Computed values

Task: estimate the harmonic transition-state theory on rev-vdW-DF2 result for the dissociation step *Mo(CH2CHCH2)(CO)2 → *Mo(CH2CHCH2)(CO) + *CO on the (111) facet of Mo (remark: this method missed its lab check on barriers; a lower minimum than the products' lies just after the saddle).
Answer: log10 of the backward rate constant in s⁻¹ (300 °C, per site at unit coverages) 11.8

Q: What does harmonic transition-state theory on rev-vdW-DF2 give for the reaction CH3OH* → CH3O* + H* on Ir(211) precovered with 12.8 F per nm² (1.09 nm² cell) (remark: this method missed its lab check on clean surfaces' barriers; the layer rearranges into a higher form than its reference, and a lower one may exist; the barrier may be far too high, as the path may not begin at the reactant's lowest pose)?
A: The log10 of the backward rate constant in s⁻¹ (300 °C, per site at unit coverages) is 7.7.

Task: estimate the harmonic transition-state theory on rev-vdW-DF2 result for the reaction Rh(acac)(CO)2* + O* → Rh(CO)2* + CH3C(O)2CHC(CH3)O* on Rh(111) (acac: acetylacetonate) (remark: this method missed its lab check on barriers; a ligand is bound by another atom than usual; the saddle is only one stage's, and another may be higher; DFT didn't follow the whole path).
Answer: log10 of the backward rate constant in s⁻¹ (300 °C, per site at unit coverages) 8.9

Q: What does harmonic transition-state theory on optB88-vdW//rev-vdW-DF2 give for the reaction Ru(CH2CHCHCH2)(PhEt)* + O* → Ru(PhEt)* + CH2CHCHCH2O* on Ru(10-15) (PhEt: ethylbenzene) (remark: the same calculation in rev-vdW-DF2 missed its lab check on barriers; an adsorbate's ring lies on the surface, and has nearly left its metal; only an estimate, as no saddle converged)?
A: The log10 of the backward rate constant in s⁻¹ (300 °C, per site at unit coverages) is -1.3.